| Compound | Space group | Case | Functional | Theoretical energy gap [eV] |
|---|---|---|---|---|
| CoPtPd2Si5 | P3m1 | -1.5% uniaxial strain along [0001] | HSE06 | 0.0 |
| HfW2S8 (hafnium tungsten sulfide) | P-3m1 | - | LDA | 0.7 |
| InAl2As3 (indium aluminum arsenide) | Cm | Imm2-ordered | HSE06 | 1.9 |
| In5AlP3Sb3 | Amm2 | on the lattice of In5AlAs3Sb3 | HSE03 | 0.0 |
| intermetallic Y12AlSn3 | P4/mmm | - | BEEF-vdW | 0.0 |
| CsAuBr2 (cesium gold bromide) | P4/nmm | - | optB88-vdW | 0.7 |
| Na2Mn3Cl8 (sodium manganese chloride) | R-3m | all spins aligned parallel | PBEsol+SOC | 1.6 |
| BaGe2As2 | P42mc | - | HSE06 | 0.7 |